amorphous InGaZnO₄ with a low mass density of 5.24 g cm⁻³, Ga atom (bonded to 4 O; 3.64 Å from the defect) at an O vacancy (charge +2; the missing O was bonded to 2 Ga and 1 Zn; nearest metals Zn at 1.7 Å, Ga at 2.6 Å, Ga at 2.8 Å, Ga at 3.6 Å and Ga at 3.7 Å); DFT (r2SCAN) (remark: not checked against measurements; a learned potential made the glass; includes a lasting rearrangement of the glass; without the cell's charged background, about 0.2 eV higher per unit of positive charge; with the core hole its sign may differ); initial-state Ga 1s binding-energy shift (relative to its element's mean in the defect-free film) -0.07 eV; initial-state Ga 1s binding-energy shift (relative to the same atom without the defect) 0.00 eV